First-principles data

Formula; Case; Method; Remark; sum of Hf atomic spin populations [electrons]; sum of N atomic spin populations [electrons]; sum of O atomic spin populations [electrons]; sum of Si atomic spin populations [electrons]
monoclinic HfO2; Si_Hf–N_i complex, charge state 0, total spin 1/2, approximate point group C1; HSE06; this charge is never the stable one; 0.02; 0.72; 0.26; 0.00